First-principles data

PET-MAD-S 1.6 (machine-learned potential) gives CsKPH$_{5}$ (Cm, no. 8) a lowest optical phonon at the zone centre (negative if imaginary) of 46.26 cm⁻¹.
PBEsol gives Li2CdMg (F-43m) a volume of 18.8 Å³/atom.
PBEsol gives MoCr2InB4 (Pmmm) a density of states within about 0.2 eV of the Fermi level of 0.515 states/eV per atom, a shear modulus (Hill average) of 108.4 GPa, a Young's modulus (Hill average) of 280.2 GPa, a Poisson's ratio (Hill average) of 0.293, a longitudinal speed of sound in a polycrystal of 7.006 km/s and a transverse speed of sound in a polycrystal of 3.792 km/s.
SevenNet-l3i5+D3(BJ) (machine-learned potential) predicts that SbNO2Cl6 (Cmmm) has an energy of formation of -0.50 eV/atom.
MACE-MPA-0 (machine-learned potential) predicts that V$_{3}$Cr$_{4}$ (R-3, no. 148) has a volume of 12.4 Å³/atom.
HSE06 predicts that MoAs (Cmcm) has an energy of formation of -0.20 eV/atom.
r²SCAN predicts that LuHfNO2 (Imma) (at 2.5 GPa) has a hole mass (harmonic mean over directions) of 0.416 m_e.
PBEsol predicts that TaW3Si8 (C2/m) (+2.4% shear strain between [001] and [010]) has a density of states within about 0.4 eV of the Fermi level of 0.215 states/eV per atom, an energy relative to the unstrained cell of 4.586 meV/atom and a shear stress of 4.450 GPa.
r²SCAN predicts that Rb$_{4}$TaNb$_{3}$N$_{8}$ (P-4, no. 81) has an onset of strong absorption (10 per μm) of 2.752 eV, a reflectance at 589 nm of 22.48 %, a refractive index at 589 nm of 2.803, an extinction coefficient at 589 nm of 0.000, a refractive index at 193 nm of 2.202 and an extinction coefficient at 193 nm of 1.158.
PBEsol+DMFT predicts that CrRh$_{4}$ (I4/m, no. 87) (-1% isotropic strain within the (001) plane) has a theoretical band gap of 0.00 eV.
HISS gives Cu$_{7}$Pb (I4/mmm, no. 139) (remark: doubtful: it relaxed to a cell whose proportions differ from the given one's by over 8%) a density of states within about 0.2 eV of the Fermi level of 0.214 states/eV per atom, a shear modulus (Hill average) of 18.71 GPa, a Young's modulus (Hill average) of 53.00 GPa, an elastic constant C11 of 143.7 GPa, an elastic constant C12 of 69.48 GPa and an elastic constant C13 of 105.0 GPa.
GW (G0W0 from r2SCAN) predicts that Mg$_{3}$ZnPb$_{2}$S$_{4}$Se$_{2}$ (P1, no. 1) has a theoretical band gap of 2.75 eV.